Calculated properties

kappa-Ga2O3; r2SCAN meta-GGA; 44 component of the elastic stiffness tensor in Voigt notation 78.7 GPa; 55 component of the elastic stiffness tensor in Voigt notation 52.4 GPa; 66 component of the elastic stiffness tensor in Voigt notation 98.8 GPa